Simulation summary

compound & symmetry & functional & remark & highest Γ-point phonon frequency [cm^-1] \\
\hline
monoclinic CdZn$_3$S$_3$Se & Cm & PBEsol & without LO-TO splitting & 321 \\
tetragonal V$_3$CoNi$_2$ & P4/mmm & PBEsol & without LO-TO splitting & 306 \\
tetragonal Mg$_4$VO$_5$ & I4/m & PBEsol & not the ground state; without LO-TO splitting & 538 \\
orthorhombic ScHfNi & Pnma & PET-OMat-S (machine-learned potential) & without LO-TO splitting & 224 \\
monoclinic Ba$_2$Mg$_2$ScBi$_4$ & C2/m & MACE-MPA-0 (machine-learned potential) & without LO-TO splitting & 236 \\
monoclinic LaPd$_2$Sn$_2$ & C2/m & PBEsol & without LO-TO splitting & 212 \\
monoclinic CrCo$_5$ & C2/m & MACE-MPA-0 (machine-learned potential) & without LO-TO splitting & 221 \\
MnFeAl & P4/nmm & PET-OMat-S (machine-learned potential) & without LO-TO splitting & 347 \\
tetragonal LaCoPdSb$_2$ & P4/nmm & PBEsol & without LO-TO splitting & 265 \\
AgCd2GaS4 & I-42m & PET-OMAD-S (machine-learned potential) & without LO-TO splitting & 332 \\
tetragonal Rh$_4$CoGa$_5$ & P4/mmm & r2SCAN & doubtful; without LO-TO splitting & 248 \\
monoclinic HfMnO$_4$ & P2/c & PBEsol & not the ground state; without LO-TO splitting & 749 \\
Ra2ZrO4 & I4/mmm & PBEsol & without LO-TO splitting & 513 \\
tetragonal Nb$_2$Fe & I4/mmm & PBEsol & without LO-TO splitting & 246 \\
SrCa5Mg4 & P4/mmm & SevenNet-l3i5 (machine-learned potential) & without LO-TO splitting & 173 \\
hexagonal Ti$_2$SnN & P6$_3$/mmc & PBEsol & without LO-TO splitting & 595 \\
tetragonal MgHfIr$_2$ & P4/mmm & PBEsol & without LO-TO splitting & 354 \\
orthorhombic SrAuP & Immm & PET-OMat-S (machine-learned potential) & without LO-TO splitting & 346 \\
rhombohedral CaMgAu$_2$ & R-3m & PET-OMAD-S (machine-learned potential) & without LO-TO splitting & 260 \\
orthorhombic ZrTi$_3$N$_2$ & Amm2 & MACE-MPA-0 (machine-learned potential) & without LO-TO splitting & 548 \\
orthorhombic La$_3$Pt$_3$P$_2$ & Cmcm & PET-OMAD-S (machine-learned potential) & without LO-TO splitting & 316 \\
orthorhombic Au$_2$Sn$_2$Sb & Cmc2$_1$ & PET-OMAD-S (machine-learned potential) & without LO-TO splitting & 163 \\
trigonal Hf$_3$S$_4$Se$_2$ & P31m & rVV10 & without LO-TO splitting & 302 \\
monoclinic In$_3$Se$_2$S$_2$ & C2/m & PET-OMat-S (machine-learned potential) & without LO-TO splitting & 212 \\
tetragonal Hf$_2$RuRh & P4/mmm & BLYP & without LO-TO splitting & 174 \\
tetragonal RhCu & I4$_1$/amd & SevenNet-l3i5 (machine-learned potential) & without LO-TO splitting & 191 \\
tetragonal Pd$_3$Se & I-4 & PET-OMAD-S (machine-learned potential) & without LO-TO splitting & 218 \\
KSr2RuO5 & Immm & MACE-MPA-0 (machine-learned potential) & not the ground state; without LO-TO splitting & 577 \\
monoclinic Ag$_2$In$_3$ & C2/m & PBEsol & without LO-TO splitting & 137 \\
trigonal WMoAl$_2$N$_4$ & P3m1 & PET-MAD-S 1.6 (machine-learned potential) & without LO-TO splitting & 835 \\
tetragonal BaZnGe$_3$ & I4mm & PET-OMat-S (machine-learned potential) & without LO-TO splitting & 177 \\
rhombohedral CaZnPH & R-3m & PBEsol & without LO-TO splitting & 1295 \\